Simulation summary

Compound & Symmetry & Case & Method & Remark & Calculated E$_g$ [eV] & measured \\
\hline
rhombohedral Rh & R$\bar{3}$m, rhombohedral & - & HSE06 & - & 0.00 & Rh (Fm-3m): band gap = 0 eV (a metal, no gap) \\
trigonal indium aluminum arsenide (In$_2$AlAs$_3$) & P$\bar{3}$m1, trigonal & - & HSE06 & - & 0.00 & - \\
orthorhombic manganese chromium tungsten oxide (MnCr$_2$WO$_8$) & Cmmm, orthorhombic & - & PBEsol & - & 0.00 & - \\
Ni$_2$CuIn$_2$ intermetallic & - & (11-20) film, ca. 8 Å thick, in the ordered crystal's own setting, outermost In sites occupied by Sn & HSE06 & - & 0.00 & - \\
rhombohedral strontium platinum nickel oxide (Sr$_2$PtNiO$_6$) & R$\bar{3}$, rhombohedral & (11$\bar{2}$0)-oriented surface, 8.3-Å-thick slab & HSE06 & doubtful & 0.46 & - \\
orthorhombic Zr$_2$Co$_2$Sn intermetallic & Cmmm, orthorhombic & (100)-oriented surface, 5.8-Å-thick slab & HSE06 & - & 0.00 & - \\
InAlS2 & P-1 & - & WC & - & 0.26 & - \\
rhombohedral Ti$_2$CAs & R$\bar{3}$m, rhombohedral & (11$\bar{2}$0)-oriented surface, 4.8-Å-thick slab & HSE06 & - & 0.00 & - \\
AuCu$_2$In$_4$ intermetallic & - & (100) film, thickness ≈ 11 Å, indices referred to the ordered cell & r2SCAN & - & 0.00 & - \\
monoclinic Zn$_2$Ge$_3$O$_8$ & C2/m, monoclinic & (100)-oriented surface, 14.4-Å-thick slab & HISS & - & 5.48 & - \\
tetragonal Ti$_2$Au$_3$ intermetallic & I4/mmm, tetragonal & - & N12 & - & 0.00 & - \\
DyHg & Pm-3m & - & HSE06 & - & 0.00 & - \\
ZnAl & P4/mmm & (110) surface, 7.9 Å film & HSE06 & - & 0.00 & - \\
orthorhombic Ag$_2$SiSe$_3$ & Cmc2$_1$, orthorhombic & (100)-oriented surface, 12.0-Å-thick slab & HSE06 & - & 2.14 & - \\
tetragonal Pt$_2$AuGa$_2$ intermetallic & P4/mbm, tetragonal & - & PBEsol & - & 0.00 & - \\
tetragonal TaIrNiZn intermetallic & I$\bar{4}$m2, tetragonal & (100)-oriented surface, 5.8-Å-thick slab & MVS & - & 0.00 & - \\
rhombohedral ordered ZnS$_{0.2}$Se$_{0.6}$Te$_{0.2}$ & R3m, rhombohedral & (11$\bar{2}$0)-oriented surface, 6.0-Å-thick slab & PBEsol+D3(BJ) & - & 2.16 & - \\
trigonal ordered SrNi$_2$Ge$_{0.5}$Si$_{0.5}$ & P$\bar{3}$m1, trigonal & - & HSE06 & - & 0.00 & - \\
monoclinic BiSbGa$_2$O$_6$ & Cm, monoclinic & - & rSCAN & - & 2.62 & - \\
rhombohedral BaNi$_3$ intermetallic & R$\bar{3}$m, rhombohedral & (11$\bar{2}$0)-oriented surface, 4.1-Å-thick slab & HISS & - & 0.00 & - \\
rhombohedral SrMg$_2$Rh intermetallic & R3m, rhombohedral & (11$\bar{2}$0)-oriented surface, 9.2-Å-thick slab & HSE06 & - & 0.00 & - \\
monoclinic yttrium copper indium germanide (Y$_6$Cu$_6$In$_2$Ge) & C2/m, monoclinic & - & PBEsol & - & 0.00 & - \\
trigonal hafnium gallium carbide (Hf$_{10}$Ga$_6$C) & P$\bar{3}$1m, trigonal & (10$\bar{1}$1)-oriented surface, 8.7-Å-thick slab & HSE06 & - & 0.00 & - \\
tetragonal tin lead titanium oxide (SnPbTi$_2$O$_6$) & I4mm, tetragonal & - & PBEsol & - & 1.06 & - \\
trigonal K$_3$H$_2$F & P$\bar{3}$m1, trigonal & - & GW (G0W0@PBEsol) & - & 5.98 & - \\
α-PbO2 & Pbcn & (010) surface, 8.9 Å film & HSE12s & - & 1.48 & bulk PbO2 (β, P42/mnm): optical gap = 1.7 eV \\
monoclinic PtAg$_3$ intermetallic & C2/m, monoclinic & (010)-oriented surface, 5.7-Å-thick slab & LDA & - & 0.00 & - \\
hexagonal SbSeCl & P6$_3$mc, hexagonal & - & evGW0@r²SCAN & - & 1.72 & - \\
triclinic barium strontium chromium fluoride (BaSr$_2$CrF$_8$) & P$\bar{1}$, triclinic & (110)-oriented surface, 10.6-Å-thick slab & HSE06 & - & 4.70 & - \\
monoclinic Cu$_8$Al$_3$ intermetallic & C2/m, monoclinic & (100)-oriented surface, 4.0-Å-thick slab & HSE06 & - & 0.00 & - \\
ZrTa2N & P4/nmm & (100) surface, 9.9 Å film & PBEsol & - & 0.00 & - \\
HfZrPd4In2 & P-6m2 & (11-20) surface, 6.7 Å film & HSE06 & - & 0.00 & - \\